Calculated properties

GaGe2LiRh4 (space group P4/mmm, tetragonal) by DFT (r2SCAN) -> density of states within about 0.2 eV of the Fermi level 0.410 states/eV per atom
Co4Cu3Ni (space group R-3m, rhombohedral), at 7.5 GPa by DFT-PBEsol -> density of states within about 0.2 eV of the Fermi level 1.026 states/eV per atom, spin polarisation near the Fermi level -70.06 %, largest spin moment on one atom 1.607 μB
Cu2AsCl (space group P3m1), at 3 GPa by DFT (r2SCAN) -> density of states within about 0.2 eV of the Fermi level 0.376 states/eV per atom, mean Fermi velocity 4.958 10⁵ m/s
Fe2SnZr (space group Fm-3m, cubic), on the lattice of ZrRu2Sn by DFT-PBEsol -> density of states within about 0.2 eV of the Fermi level 1.575 states/eV per atom, mean Fermi velocity 1.831 10⁵ m/s, spin polarisation near the Fermi level -52.33 %, largest spin moment on one atom 1.682 μB